Rh<sub>7</sub>Ge in #25 by MACE-MPA-0 (machine-learned potential) -> formation energy from the elements -0.09 eV/atom
TiWAlC in #164 by r²SCAN -> average DOS within approximately ±0.2 eV of the Fermi level 0.311 states/eV per atom
Ca2MgTl4Al2 in P-1, P-1 order with 67% unlike pairs by PET-OMAD-S (machine-learned potential) -> polycrystalline transverse sound velocity 1.477 km s⁻¹, Debye temperature (elastic) 169.4 K
YMnFeSi2 in F222, at 12 GPa by SOGGA -> magnetic moment 0.48 μ_B/atom
Ti<sub>4</sub>Ru<sub>6</sub>Bi<sub>2</sub>SbAs in #8, -1% biaxial strain in the (001) plane by PBEsol -> volume 16.4 Å³/atom
Y<sub>3</sub>Tl in #221, +0.75% biaxial strain in the (111) plane by PBEsol -> volume 27.6 Å³/atom
TlAs<sub>2</sub> in #191 by TPSS -> volume 23.0 Å³/atom
ZrAgSn in #189 by r²SCAN -> calculated electronic band gap 0.00 eV